Computed values

PW6B95-D3(BJ)//ωB97X-D3(BJ) run on gaseous Ir(N(CH3)2)Cl2 (remark: strong spin-orbit coupling is left out) finished: ΔEST (triplet minus singlet) = 27.5 kJ/mol
r2SCAN run on Zr at the Σ9 (114)[1-10] symmetric tilt grain boundary in fcc Cu, substituting for Cu 3.6 Å from the boundary plane, one solute atom per 1.08 nm² (remark: this method missed its lab check) finished: solute segregation energy, referenced to a substitutional site in bulk Cu (negative values favour segregation) = -0.28 eV
r2SCAN+rVV10 run on ferroelectric Pca2_1 Hf0.5Zr0.5O2(001) film sandwiched between Ti-terminated TiN(111) electrodes under short-circuit conditions, 8 cation planes thick, ordered alloy, rock-salt TiN strained to fit the film, abrupt single-domain model, polarization counted from cubic fluorite, with 1/2 O added and 1/2 H added for each outermost cation at its top interface, polarized away from the top interface, at the interface that the polarization points toward (remark: not checked against measurements; the film became distorted at an interface; the film reconstructed here) finished: 2D density of O(film)···Ti(electrode) close contacts = 22.7 per nm², minimum distance between O in the film and Ti in the electrode = 2.08 Å, average O(film)–Ti(electrode) bond length = 2.19 Å, 2D density of Hf(film)···Ti(electrode) close contacts = 12.6 per nm², minimum distance between Hf in the film and Ti in the electrode = 2.87 Å, average Hf(film)–Ti(electrode) bond length = 3.27 Å
harmonic transition-state theory on optB88-vdW//rev-vdW-DF2 run on CH3CH(CH3)OH* → CH3CH(CH3)O* + H* on Mo(110) precovered with 10.7 CO/nm², 1.12 nm² cell (remark: the same calculation in rev-vdW-DF2 missed its lab check on clean surfaces' barriers; may be too fast, as any rise to the separated fragments isn't counted) finished: log₁₀ of the forward rate constant kf (s⁻¹) at 200 °C = 1.3, log₁₀ of the forward rate constant kf (s⁻¹) at 300 °C = 2.9, log₁₀ of the forward rate constant kf (s⁻¹) at 400 °C = 4.0, log10 γ (reaction probability per gas-phase collision with the surface, no blocking by the layer, 300 °C) = -10.0
r2SCAN+rVV10 run on P21/c monoclinic phase of Hf0.75Zr0.25O2 with Y dopants at 12.5% of cation sites and charge-neutralizing O vacancies at 3.12% of sites, stress-free, one quasi-random Hf21Zr7Y4O62 cell finished: ⟨Z*⟩ of Y = 3.92 e, ⟨Z*⟩ of Hf = 5.10 e, ⟨Z*⟩ of Zr = 5.13 e, ⟨Z*⟩ of O = -2.56 e
ωB97M-V//ωB97X-D3(BJ) run on gas-phase dissociation Pd(NH2)(hfac)⁻ → Pd(NH2) + hfac⁻, hfac: hexafluoroacetylacetonato (remark: not checked against measurements) finished: dissociation energy at 0 K = 1.53 eV
r2SCAN run on Zn on Al's site near the interface of amorphous Al2O3 on amorphous InGa3Zn2O8, 2.0 Å into the amorphous Al2O3 from interface 2, at a site bonded to 4 O, Fermi level at the VBM of amorphous InGa3Zn2O8, against hcp Zn and fcc Al (remark: one site in one model; not checked against measurements) finished: defect formation energy in charge state 0 = 5.47 eV, defect formation energy in charge state -1 = 6.19 eV
harmonic transition-state theory on r2SCAN+rVV10//rev-vdW-DF2 run on reaction NO* → N* + O* on Al/Cu-terminated η2-CuAl(001) (axes b < c < a) (remark: the same calculation in rev-vdW-DF2 missed its lab check on barriers) finished: log₁₀ of the forward rate constant kf (s⁻¹) at 200 °C = 11.0, log₁₀ of the forward rate constant kf (s⁻¹) at 300 °C = 11.4, log₁₀ of the forward rate constant kf (s⁻¹) at 400 °C = 11.6, log10 of the backward rate constant in site⁻¹ s⁻¹ at 300 °C and unit coverages = -11.2
r2SCAN+rVV10 run on α-cristobalite SiO2(101) with 4.9 single silanols per nm², reaction La-O-H* + TiCl4 → La-O-TiCl3* + HCl (next cycle's ligand exchange; following O-H* + LaCp3 → O-La(C5H5)2* + CpH and then O-La(C5H5)2* + H2O → O-La(C5H5)(OH)* + CpH and then O-La(C5H5)(OH)* + H2O → O-La(OH)2* + CpH; the grafted La is bonded to two O and two OH of the surface), 1.63 nm² cell (remark: the starting surface has a lower form; charges from the smooth valence density) finished: AIM charge of the reacting O atom in the transition structure = -1.16 e, AIM charge of the reacting H atom in the transition structure = 0.57 e, AIM charge of the reacting Ti atom in the transition structure = 2.07 e, AIM charge of the reacting Cl atom in the transition structure = -0.65 e
TASK on r2SCAN geometries run on GaAs (F-43m) with Al on 1.56% of the Ga sites (3.4×10²⁰ cm⁻³), periodic array of neutral dopants, at the undoped r2SCAN lattice, no spin-orbit coupling (remark: not checked against measurements) finished: conduction valley offset ΔEL from the band edge (undoped host) = 0.338 eV, dopant-induced change in the L-valley offset from the conduction band edge = -0.009 eV
HSE06//r2SCAN+rVV10 run on tetragonal SrTiO3(001), SrO-ended, hydroxylated and restructured, bearing OH bridged between two Sr as well as lattice OH, with 6.6 OH nm⁻² replaced by Cl, reaction OH(surface) + HCl(g) → Cl(surface) + H2O(g), 1.21 nm² cell (remark: not checked against measurements; a rebuilt layer, which a real surface needn't reach) finished: mean differential reaction energy over the range from zero to this coverage = -0.74 eV, average ΔE of reaction over the coverage range from 5.0 per nm² to the present coverage = -0.52 eV
r2SCAN run on TiSi2 in Cmcm, N trapped at a vacancy of Si, the lowest of the inequivalent Si sites, N next to 3 Si and 2 Ti finished: d_min(N-Si) = 1.83 Å, d_min(N-Ti) = 2.01 Å, N distance to the closest unrelaxed Ti site (occupied sites only) = 1.77 Å, d(N–nearest vacant Si site) = 2.3 Å
r2SCAN with HSE06 band edges run on ordered Ga0.875Al0.125As in F-43m, arsenic-site antimony, an ordered alloy, on the 16e site with 4 Ga neighbours at a mean 2.46 Å, in the growth that favours it most, with chemical potentials relative to the elements of 0 eV for Sb and -0.43 eV for As (remark: not checked against measurements) finished: defect formation energy of the 0 charge state for EF at the valence band edge = 0.24 eV, energy of defect formation with the Fermi level at the gap centre = 0.24 eV
r2SCAN+rVV10 with HSE06 band edges run on orthorhombic Sb2Se3 in Pnma, Ge on Se's site, on the 4c site with 3 Sb neighbours at a mean 2.87 Å, in the growth that favours it most, with chemical potentials relative to the elements of 0 eV for Ge and -0.48 eV for Se (remark: not checked against measurements) finished: defect formation energy of the -2 charge state for EF at the valence band edge = 3.09 eV, energy of defect formation with the Fermi level at the gap centre = 1.11 eV
RPBE//r2SCAN+rVV10 run on F/Si(100)-(2×1) with F-Si-Si-F dimers, etch step F2(g) → F (on a further Si) + F (on the site's neighbour Si), with the surface's P-Si and Si-Si parted (the first reaction of F2 near the Si-Si back bond of (*Si)2(*SiF)SiF; doped with P; P in place of a subsurface Si, two bonds from the site), 1.18 nm² cell (remark: not checked against measurements; a state is metallic, and so sensitive to the k-mesh; for very heavy doping, and the dopant's effect is uncertain by about 0.1 eV) finished: energy change on forming the product from the separated reactants = -6.24 eV
HSE06 on r2SCAN geometries run on amorphous mixed oxide of indium, gallium and zinc in the atomic proportions 1:2:1, O atom (bonded to 2 In, 1 Ga and 1 Zn at 2.01 to 2.23 Å), defect-free, quenched sample 7 (remark: such values missed their lab check; a learned potential made the glass) finished: ¹⁷O quadrupole coupling C_Q (eQV_zz/h) = -2.16 MHz
transition-state theory on PBEsol run on a single Pt adatom at an A step (with a square microfacet) of Ti(0001) (remark: the same calculation in r2SCAN+rVV10 missed its lab check on barriers; a lower route may have been missed; the program warned about an electronic state) finished: terrace diffusion hop rate per path at 25 °C = 1.6e+07 s⁻¹, terrace diffusion hop rate per path at 100 °C = 1.7e+08 s⁻¹, terrace diffusion hop rate per path at 250 °C = 2.5e+09 s⁻¹, terrace diffusion hop rate per path at 400 °C = 1.1e+10 s⁻¹
PBEsol ΔSCF on r2SCAN+rVV10 geometries run on adsorbate-free (100) surface of Si0.5Ge0.5 with p(2×2)-ordered tilted dimers, Cl atom (bonded to Si of the surface) of reacted SiH2Cl2 (split into ClH2Si (on Ge) and Cl (on Si)), coverage 0.82 per nm² (remark: its lab check passed, but had no case like this; one random arrangement of the alloy; other products may be lower) finished: Cl 2p3/2 binding energy (referenced to the vacuum level of the adsorbate-free surface, calibrated to one measured line) = 203.87 eV
HSE06-D3(BJ)//r2SCAN+rVV10 run on AgCl(100), reaction Ag* + Cl* + CH3OH(g) → Ag(OCH3)* + HCl(g) at a top Ag atom (originally bonded to 4 Cl), 1.81 nm² cell (remark: not checked against measurements; the whole slab distorted, so it may not be the real surface) finished: ΔE of ligand uptake = 1.60 eV
r2SCAN on r2SCAN+rVV10 geometries run on slab model of the orthorhombic Pca21 Hf0.5Zr0.5O2 (100) surface (free-standing, 6 cation layers), polar axis c, Hf and Zr in alternate planes, 1×2 cell, bare, doped with 2 Dy for Hf and 1 O vacancy per 51 Å² cell, dopants in the outermost cation layer at the face with the lower vacuum level before doping (remark: not checked against measurements; the doped film is only metastable) finished: solution energy per dysprosium atom from bixbyite Dy2O3, releasing monoclinic HfO2 = 0.208 eV per Dy, dopant-induced change in the vacuum energy difference across the slab (surface with higher E_vac before doping minus the opposite surface) = 0.97 eV
r2SCAN run on hexagonal GaN, gallium-site silicon neighboring a gallium vacancy, charge -2, C1 symmetry, local vibrational mode: the 4th highest of 6 found about its light atoms, in a phonon gap (remark: the defect has a further local mode, which wasn't calculated) finished: mode kinetic energy fraction on N at 1.69 Å from the defect's Si = 0.33, KE(defect Si)/KE(mode) = 0.22, mode kinetic energy fraction on N at 1.80 Å from the defect's Si = 0.10, mode kinetic energy fraction on N at 1.79 Å from the defect's Si = 0.08, fractional contribution of a nearby gallium atom to the kinetic energy of the mode (greater of 2 such contributions) = 0.08, fraction of the mode's kinetic energy on a nearby Ga atom (smaller contribution of 2 such atoms) = 0.08
r2SCAN+rVV10 run on slab model of the orthorhombic Pca21 ZrO2 (100) surface (free-standing, 6 cation layers), polar axis c, 1×2 cell, bare, doped with 2 Dy for Zr and 1 O vacancy per 51 Å² cell, dopants in the middle layers (remark: not checked against measurements; the doped film is only metastable) finished: average bond-vector change from doping in the 1-from-surface cation layer, both-face mean = 0.18 Å, average bond-vector change from doping in the 2-from-surface cation layer, both-face mean = 0.23 Å, average bond-vector change from doping in the 3-from-surface cation layer, both-face mean = 0.24 Å
DD-PBE0 on r2SCAN geometries run on extra Mo atom in borophosphosilicate glass with 3 B and 2 P per 14 Si, charge +2, Fermi level at mid-gap, mean over cells' lowest sites (remark: not checked against measurements; the glass is a bond-switching model) finished: E_sol vs. isolated Mo atom = -2.82 eV
HSE06 on r2SCAN+rVV10 geometries run on layered hexagonal AlN alloyed with Li and Ti (8.33% and 16.7% of the cation sublattice, respectively), flat layers imposed, stress-free, one quasi-random Al36Ti8Li4N48 cell (remark: not checked against measurements) finished: VBM relative to wurtzite, aligned at the anions = -0.01 eV, CBM relative to wurtzite CBM (aligned at the anions) = -0.11 eV
ωB97X-D3(BJ) run on reactant complex of the gas-phase oxidative addition TaHCp2 + HF → TaH2Cp2F, triplet finished: interatomic distance R(F-H) for the bond cleaved during the reaction = 0.96 Å, bond order (Mayer) of the F–H bond broken on going from reactants to products = 0.84, r(Ta–F) for the bond made in the reaction = 3.48 Å, tantalum-fluorine bond order from Mayer analysis for the bond that the reaction forms = 0.07, r(Ta–H) for the bond made in the reaction = 2.65 Å, tantalum-hydrogen bond order from Mayer analysis for the bond that the reaction forms = 0.08
HSE06 run on B-site silicon with a neighboring hydrogen adatom in a substrate-free single layer of h-BN (remark: depends on the cell's size; not checked against measurements) finished: binding energy (neutral pair from neutral constituents, positive means attraction) = 4.07 eV
HSE06 run on 3C-SiC, silicon-site nickel, 3C polytype, charge +1, spin 1/2, about C3v symmetry, nucleus: Ni with 4 C at 1.92 to 1.93 Å, part of the defect and with the most spin finished: ∫(ρ↑ − ρ↓) dV over the atom's Voronoi cell = 0.754 electrons, s-orbital spin population in the atom's PAW sphere = 0.003 electrons, spin-up minus spin-down p occupation in the atom's PAW sphere = 0.034 electrons, atomic d spin population ρd (PAW sphere) = 0.660 electrons
HSE06 run on hexagonal La2O3 in P-3m1, lanthanum-site aluminum neighboring oxygen-site nitrogen, charge +2, spin 1/2, on the O site with 4 La at a mean 2.39 Å, about C1 symmetry, nucleus: Al with 3 O at 1.78 Å and 1 N at 1.94 Å, part of the defect, 1.94 Å from the atom with the most spin (remark: the isotropic part lacks core polarization) finished: aluminum-27 A-tensor principal value closest to zero = -22.5 MHz, principal ²⁷Al hyperfine coupling of second-largest magnitude = -26.7 MHz, largest-magnitude principal component of A(²⁷Al) = -27.0 MHz
ωB97M-V/C-PCM//B3LYP-D4 run on the aqueous cleavage of the Al-N bond of Al(NH2)2(NH3)-NHAl(NH2)2(NH3) (a cluster model of AlN) by HF2⁻, 3 further explicit waters, etchant at 1 mol/L, a path on which the metal first binds the new group (remark: this method missed its lab check; the metal has fewer neighbors than in many solids, so may react far more easily than its film; the metal may hold too few waters; ωB97M-V's barriers on metals are below measured ones; forms with a further bridge, which can be much lower, were left out) finished: ΔG‡ at 25 °C (maximum rise in G from the reactants or any prior minimum) = 44.9 kJ/mol, log10(k_Eyring/s⁻¹) per bond at 25 °C with 1 mol/L etchant = 4.9
HSE06 run on ordered Hf0.5Zr0.5O2 in Pc, zirconium-site lanthanum neighboring hafnium-site tantalum, polar orthorhombic phase, Hf and Zr in alternate (001) planes, charge +1, spin 1/2, about C1 symmetry, nucleus: Hf with 7 O at 2.02 to 2.28 Å, 4.02 Å from the atom with the most spin (remark: a lower, rearranged state exists; the isotropic part lacks core polarization) finished: ¹⁷⁷Hf isotropic hyperfine parameter a_iso = 14.8 MHz, axial part (A∥ − A_iso)/2 of the ¹⁷⁷Hf hyperfine tensor = 5.07 MHz
ωB97X-D3(BJ) run on gas-phase conversion of Nb(NH2)2F3 to Nb(NH2)3F2 via protonolysis by NH3 with release of HF finished: new Nb–N bond length in the first product = 1.98 Å, Mayer bond order of the first product's new niobium–nitrogen bond = 1.06, Hirshfeld charge of Nb in the first product = 0.96 e, d(H–F) of the new bond in the second product = 0.93 Å, BO_Mayer(H–F) of the new bond in product 2 = 0.97
PBEsol ΔSCF on r2SCAN+rVV10 geometries run on hydroxylated bixbyite Y2O3(111), with 3.1 bridging OH per nm², Mo atom (in ClMoO2; bonded to 2 O and Cl, and to 2 O of the surface) of reacted MoO2Cl2 (split into ClMoO2 (on O and Y) and Cl (on Y)), coverage 0.52 per nm² (remark: its lab check passed, but had no case like this; its calibration, in a metal, may not carry over; other products may be lower; less sure, as electrons probably drifted into a level that the hole pulls down; functionals disagree widely; less sure for a transition metal in a compound) finished: Mo 3d5/2 binding energy (referenced to the vacuum level of the adsorbate-free surface, calibrated to one measured line) = 235.57 eV